According to HSE, a vacancy of O next to a vacancy of O in hexagonal La2O3 (P-3m1) (charge -2, spin 1, on the O site with 6 La at a mean 2.73 Å and the O site with 4 La at a mean 2.39 Å, about Cs symmetry, nucleus: La with 7 O at 2.32 to 2.74 Å, 6.64 Å from the atom with the most spin, mean of 2 alike) (remark: hardly checked against measurements for such a metal; the orbital term is left out, and may be large; the isotropic part lacks core polarization) has a lanthanum-139 principal hyperfine constant closest to zero of 9.38 MHz, an intermediate-magnitude principal value of the ¹³⁹La hyperfine tensor of 9.76 MHz and a largest-magnitude principal value of the ¹³⁹La hyperfine tensor of 9.98 MHz.